DFT (PBEsol) predicts that CaMgAsI (Pmm2, #25) has a minimum optical phonon frequency ω_min at the Γ point (imaginary modes negative) of 32.54 1/cm, a mean clamped-ion dielectric constant of 5.504 and a mean long-wavelength refractive index of 2.346.
DFT (PBEsol) predicts that β-magnesium arsenide has a minimum optical phonon frequency ω_min at the Γ point (imaginary modes negative) of 108.4 1/cm.